The point defect P(C) (next to 1 Si and 3 V) in trigonal VSiC2 (P3m1) (12.5% P doping) was studied in PBE, where its lattice parameter a equals 3.155 Å, its length of lattice vector c equals 5.482 Å, its ⟨d_NN⟩ (dopant site, 4-fold coordination) equals 2.271 Å and its change in cell volume per atom equals 6.091 %. The point defect S(N) (next to 3 In and 3 Sc) in rhombohedral Sc3InN4 (R-3m) (1 of 16 replaced) was studied in PBEsol, where its substitution energy E_sub equals 1.2 eV. Within PBE, a MgAgAs-type TiPtGe(110) slab (film thickness 8.4 Å) is found to have an ionisation energy of 4.2 eV. The point defect Pb(Bi) in mullite-type Bi2Al4O9 (1 of 4 replaced) was studied in r2SCAN, where its substitution energy E_sub equals 1.6 eV. tetragonal Ta4N4SeS3 (I4mm) was studied in PBEsol, where its Hill shear modulus equals 70.18 GPa, its E_Hill equals 190.0 GPa, its max. Γ phonon freq. (computed cell) equals 754.5 cm⁻¹, its enthalpy of mixing ΔH_mix from the P4/nmm end members TaNS and TaNSe equals 8.360 meV per atom, its Poisson's ratio from the Hill-averaged bulk and shear moduli equals 0.354 and its longitudinal sound velocity v_l (polycrystalline) equals 5.490 km s⁻¹. Within MACE-MPA-0+D3(BJ) (machine-learned potential), a tetragonal Mg4SiGe(101) slab (P4/mmm) (film thickness 3.6 Å) is found to have a specific surface energy of 0.9 J/m2. Within r²SCAN+rVV10+SOC, the neutral point defect Al(In) (site 4 of 4) in monoclinic In2Al2AsSb3 (Pm) (32-atom supercell, elemental reference states) (remark: doubtful: it includes the strain energy of another functional's geometry) is found to have an energy of formation of -0.1 eV. Mo substituting for Nb in NaNbO3 (R3c) (1 in 6) was studied in PBE (remark: doubtful), where its substitution energy E_sub equals 3.1 eV. Within rev-vdW-DF2, a nanosheet of monoclinic Ge2SSe (P21/m) (number of layers: 2) is found to have an electron affinity (EA) of 3.8 eV. When SnS2 (P-3m1) is measured, the band gap is 2.2 eV (n-type). Within r²SCAN+D3(BJ), 2H-tin disulfide (P-3m1) is found to have a computed bandgap energy of 1.8 eV. The neutral point defect V(P) in a sheet of MoPBr (36-atom host supercell) was studied in r2SCAN (remark: doubtful), where its WF equals 3.4 eV. Within r2SCAN, monoclinic ZnGeO3 (zinc metagermanate) (C2/m) is found to have a max. Γ phonon freq. (computed cell) of 790.1 cm⁻¹.